According to r2SCAN, Ti₂P (space group Pnma, #62) has a reflectance at a wavelength of 450 nm of 50 %, a reflectance at a wavelength of 550 nm of 49 %, a reflectance at a wavelength of 633 nm of 53 % and a reflectance at a wavelength of 650 nm of 53 %.

At the r2SCAN level, CaRh₂Sn (space group P4/mmm, #123) shows a reflectance at a wavelength of 450 nm of 46 %, a reflectance at a wavelength of 550 nm of 60 %, a reflectance at a wavelength of 633 nm of 55 % and a reflectance at a wavelength of 650 nm of 54 %.

At the r2SCAN level, Ba₄Ag₃ (space group R3̄m, #166) shows a reflectance at a wavelength of 450 nm of 39 %, a reflectance at a wavelength of 550 nm of 29 %, a reflectance at a wavelength of 633 nm of 36 % and a reflectance at a wavelength of 650 nm of 43 %.

At the r2SCAN level, Ca₃Ni₂Cu₂As₄ (space group P3̄m1, #164) shows a reflectance at a wavelength of 450 nm of 36 %, a reflectance at a wavelength of 550 nm of 30 %, a reflectance at a wavelength of 633 nm of 37 % and a reflectance at a wavelength of 650 nm of 39 %.

At the r2SCAN level, Rb₂AgPbF₆ (space group Fm3̄m, #225) shows a reflectance at a wavelength of 450 nm of 1 %, a reflectance at a wavelength of 550 nm of 0.0 %, a reflectance at a wavelength of 633 nm of 19 % and a reflectance at a wavelength of 650 nm of 40 %.

At the r2SCAN level, Pd₅AuP (space group P4/mmm, #123) shows a reflectance at a wavelength of 450 nm of 49 %, a reflectance at a wavelength of 550 nm of 55 %, a reflectance at a wavelength of 633 nm of 58 % and a reflectance at a wavelength of 650 nm of 58 %.

According to r2SCAN, Li₂La₂Si₃ (space group Cmcm, #63) has a reflectance at a wavelength of 450 nm of 46 %, a reflectance at a wavelength of 550 nm of 48 %, a reflectance at a wavelength of 633 nm of 47 % and a reflectance at a wavelength of 650 nm of 47 %.

According to r2SCAN, LaPt₄Al (space group Cmmm, #65) has a reflectance at a wavelength of 450 nm of 54 %, a reflectance at a wavelength of 550 nm of 58 %, a reflectance at a wavelength of 633 nm of 59 % and a reflectance at a wavelength of 650 nm of 59 %.

According to r2SCAN, MgPd₄PtSb (space group P4/mmm, #123) has a reflectance at a wavelength of 450 nm of 60 %, a reflectance at a wavelength of 550 nm of 62 %, a reflectance at a wavelength of 633 nm of 62 % and a reflectance at a wavelength of 650 nm of 63 %.

According to r2SCAN, Cu6AuSn (space group P-6m2) has a reflectance at a wavelength of 450 nm of 56 %, a reflectance at a wavelength of 550 nm of 67 %, a reflectance at a wavelength of 633 nm of 80 % and a reflectance at a wavelength of 650 nm of 82 %.

At the r2SCAN level, Ba₂CuZnSn₂ (space group P6̄m2, #187) shows a reflectance at a wavelength of 450 nm of 29 %, a reflectance at a wavelength of 550 nm of 41 %, a reflectance at a wavelength of 633 nm of 55 % and a reflectance at a wavelength of 650 nm of 55 %.

At the r2SCAN level, Sc₆RhGa₅ (space group Cmmm, #65) shows a reflectance at a wavelength of 450 nm of 50 %, a reflectance at a wavelength of 550 nm of 54 %, a reflectance at a wavelength of 633 nm of 54 % and a reflectance at a wavelength of 650 nm of 54 %.

At the r2SCAN level, Sr₂IrPdIn₄ (space group Amm2, #38) shows a reflectance at a wavelength of 450 nm of 48 %, a reflectance at a wavelength of 550 nm of 46 %, a reflectance at a wavelength of 633 nm of 55 % and a reflectance at a wavelength of 650 nm of 56 %.

At the r2SCAN level, YCu₄P₃ (space group P4/mmm, #123) shows a reflectance at a wavelength of 450 nm of 46 %, a reflectance at a wavelength of 550 nm of 47 %, a reflectance at a wavelength of 633 nm of 45 % and a reflectance at a wavelength of 650 nm of 46 %.

According to r2SCAN, Ca₃Ag₇Zn₄ (space group C2/m, #12) has a reflectance at a wavelength of 450 nm of 75 %, a reflectance at a wavelength of 550 nm of 78 %, a reflectance at a wavelength of 633 nm of 80 % and a reflectance at a wavelength of 650 nm of 80 %.

At the r2SCAN level, SrCuIn2 (space group Cmcm) shows a reflectance at a wavelength of 450 nm of 56 %, a reflectance at a wavelength of 550 nm of 55 %, a reflectance at a wavelength of 633 nm of 54 % and a reflectance at a wavelength of 650 nm of 53 %.

At the r²SCAN+rVV10 level, LaBiSe (space group I4/mmm) shows a reflectance at a wavelength of 450 nm of 35 %, a reflectance at a wavelength of 550 nm of 38 %, a reflectance at a wavelength of 633 nm of 32 % and a reflectance at a wavelength of 650 nm of 34 %.

At the r2SCAN level, YMg₄Rh₂ (space group P4₂/mnm, #136) shows a reflectance at a wavelength of 450 nm of 59 %, a reflectance at a wavelength of 550 nm of 61 %, a reflectance at a wavelength of 633 nm of 65 % and a reflectance at a wavelength of 650 nm of 65 %.

At the r2SCAN level, Ag₃Te (space group Pm3̄m, #221) shows a reflectance at a wavelength of 450 nm of 61 %, a reflectance at a wavelength of 550 nm of 58 %, a reflectance at a wavelength of 633 nm of 47 % and a reflectance at a wavelength of 650 nm of 45 %.

At the r2SCAN level, SrCoNi2 (space group R-3m) shows a reflectance at a wavelength of 450 nm of 49 %, a reflectance at a wavelength of 550 nm of 50 %, a reflectance at a wavelength of 633 nm of 50 % and a reflectance at a wavelength of 650 nm of 51 %.

At the r²SCAN+rVV10 level, La₃IrNSe (space group P2₁/m, #11) shows a reflectance at a wavelength of 450 nm of 36 %, a reflectance at a wavelength of 550 nm of 30 %, a reflectance at a wavelength of 633 nm of 30 % and a reflectance at a wavelength of 650 nm of 30 %.

According to r2SCAN, PdCu₆Zn₂ (space group C2/m, #12) has a reflectance at a wavelength of 450 nm of 55 %, a reflectance at a wavelength of 550 nm of 66 %, a reflectance at a wavelength of 633 nm of 81 % and a reflectance at a wavelength of 650 nm of 84 %.

According to r2SCAN, Sc₅Mg₂Rh₂In (space group P4/mbm, #127) has a reflectance at a wavelength of 450 nm of 46 %, a reflectance at a wavelength of 550 nm of 50 %, a reflectance at a wavelength of 633 nm of 51 % and a reflectance at a wavelength of 650 nm of 51 %.

At the r2SCAN level, BaMg₂ZnGa (space group I4mm, #107) shows a reflectance at a wavelength of 450 nm of 56 %, a reflectance at a wavelength of 550 nm of 62 %, a reflectance at a wavelength of 633 nm of 62 % and a reflectance at a wavelength of 650 nm of 61 %.